monoclinic zirconium(IV) oxide [P21/c], zirconium–oxygen divacancy, charge -3, spin 1/2, on the O site with 3 Zr at a mean 2.09 Å, about C1 symmetry, nucleus: Zr with 7 O at 2.06 to 2.28 Å, 3.39 Å from the atom with the most spin | DD-PBE0 on HSE06 geometries (remark: hardly checked against measurements for such a metal; much of the isotropic part may be the PAW potential's error; the isotropic part is numerically unsure by about 3 MHz; the orbital term is left out, and may be large; the isotropic part lacks core polarization) | a_iso(⁹¹Zr): -9.86 MHz